Compound	Space group	Method	Result
La2NiPdO6	C2/m, monoclinic	r²SCAN+U	largest spin moment within a sphere 1.61 μB
MnSb3	Im-3, cubic	r²SCAN+rVV10	largest spin moment within a sphere 3.68 μB; best other order less best altermagnet -25 meV per magnetic atom
SrFeCmHfO6	F-43m, cubic	r²SCAN+U	largest spin moment within a sphere 6.77 μB
Tl2NpPuSe4	P2/m, monoclinic	r²SCAN+rVV10	largest spin moment within a sphere 4.87 μB
Fe2Rh3	C2/m, monoclinic	r²SCAN	largest spin moment within a sphere 3.24 μB
K4IrO5	I4, tetragonal	r²SCAN	largest spin moment within a sphere 1.02 μB
Ag2NiGaF7	Imma	r²SCAN+U	largest spin moment within a sphere 1.75 μB; mean spin splitting in the top 1 eV of filled states 0.004 eV; mean spin splitting in the bottom 1 eV of empty states 0.005 eV; best other order less best altermagnet 0.5 meV per magnetic atom
Rb2NiPd3F12	C2, monoclinic	r²SCAN+U	largest spin moment within a sphere 1.72 μB
Sr6CuRu2O12	C2/m	r²SCAN+U	largest spin moment within a sphere 1.44 μB
1T-LiVS2	-	r²SCAN	largest spin moment within a sphere 1.62 μB
Y3CoAl3	C2/m, monoclinic	r²SCAN	largest spin moment within a sphere 1.21 μB
BaMn2(PO4)2	R-3	r²SCAN+U	largest spin moment within a sphere 4.22 μB
ZrCoPdAl	F-43m, cubic	r²SCAN	largest spin moment within a sphere 1.68 μB
TaNbFe	Ima2	r²SCAN	largest spin moment within a sphere 1.84 μB; best other order less best altermagnet -183 meV per magnetic atom
Fe2CoAl	P4mm, tetragonal	r²SCAN	largest spin moment within a sphere 2.93 μB
NiPt3Zn2	P4/mmm	r²SCAN	largest spin moment within a sphere 0.98 μB
RbPuCl6	P-31c, trigonal	r²SCAN+U	largest spin moment within a sphere 3.29 μB; best other order less best altermagnet -0.6 meV per magnetic atom
Ti6IrPd5	Immm, orthorhombic	r²SCAN	largest spin moment within a sphere 0.58 μB; best other order less best altermagnet -21 meV per magnetic atom
GdYO3	Pnma	r²SCAN	largest spin moment within a sphere 6.85 μB; best other order less best altermagnet -0.4 meV per magnetic atom
MoMnP	P-62m, hexagonal	r²SCAN	largest spin moment within a sphere 2.53 μB
1T-Gd2CCl2	-	r²SCAN+rVV10	largest spin moment within a sphere 6.96 μB
KNa2PuO5	Immm, orthorhombic	r²SCAN+U	largest spin moment within a sphere 1.11 μB
MnAu4Zn	C2/m, monoclinic	r²SCAN	largest spin moment within a sphere 4.15 μB
V12GaSn3	Pmmm	r²SCAN	largest spin moment within a sphere 1.42 μB; mean spin splitting in the top 1 eV of filled states 0.028 eV; mean spin splitting in the bottom 1 eV of empty states 0.031 eV; largest spin polarisation of a current 16 %